r²SCAN predicts that an oxygen substitutional on arsenic next to a copper substitutional on gallium in zinc-blende GaAs in F-43m, no. 216 has a transition level ε(−/0) measured from the VBM of 0.15 eV.